Computed values

With DFT-r2SCAN, we obtain for MnNi6Ga5 (Cmmm) a shear modulus G of 49.2 GPa, a Young's modulus of elasticity of 135 GPa, a Poisson ratio of 0.37, a theoretical density of 8.73 g cm⁻³, a bulk modulus under hydrostatic loading of 171 GPa and a universal elastic anisotropy index of 6.4.
Calculations on LaPt3Sn (P4mm) with DFT-r2SCAN yield a shear modulus G of 46.6 GPa, a Young's modulus of elasticity of 123 GPa, a Poisson ratio of 0.32, a theoretical density of 13.1 g cm⁻³, a bulk modulus under hydrostatic loading of 117 GPa and a universal elastic anisotropy index of 0.03.
Calculations on La2ScAu3Ga4 (P-4m2) with DFT-r2SCAN yield a shear modulus G of 35.3 GPa, a Young's modulus of elasticity of 93.8 GPa, a Poisson ratio of 0.33, a theoretical density of 9.24 g cm⁻³, a bulk modulus under hydrostatic loading of 92.0 GPa and a universal elastic anisotropy index of 0.24.
Calculations on La2Au3ZnGa4 (P-4m2) with DFT-r2SCAN yield a shear modulus G of 37.5 GPa, a Young's modulus of elasticity of 99.7 GPa, a Poisson ratio of 0.33, a theoretical density of 9.81 g cm⁻³, a bulk modulus under hydrostatic loading of 97.1 GPa and a universal elastic anisotropy index of 0.57.
With DFT-r2SCAN, we obtain for YRuSn2 (Cmcm) a shear modulus G of 48.7 GPa, a Young's modulus of elasticity of 127 GPa, a Poisson ratio of 0.30, a theoretical density of 8.20 g cm⁻³, a bulk modulus under hydrostatic loading of 107 GPa and a universal elastic anisotropy index of 1.2.
Calculations on La2Pt2Sn (P4/mbm) with DFT-r2SCAN yield a shear modulus G of 32.1 GPa, a Young's modulus of elasticity of 86.2 GPa, a Poisson ratio of 0.34, a theoretical density of 10.6 g cm⁻³, a bulk modulus under hydrostatic loading of 91.6 GPa and a universal elastic anisotropy index of 0.36.
Calculations on CrFe3As4 (Pm) with DFT-r2SCAN yield a shear modulus G of 65.2 GPa, a Young's modulus of elasticity of 151 GPa, a Poisson ratio of 0.16, a theoretical density of 7.25 g cm⁻³, a bulk modulus under hydrostatic loading of 73.4 GPa and a universal elastic anisotropy index of 0.59.
With DFT-r2SCAN, we obtain for Sc2Mg2Zr (I4/mmm) a shear modulus G of 36.0 GPa, a Young's modulus of elasticity of 88.8 GPa, a Poisson ratio of 0.23, a theoretical density of 3.25 g cm⁻³, a bulk modulus under hydrostatic loading of 55.6 GPa and a universal elastic anisotropy index of 2.0.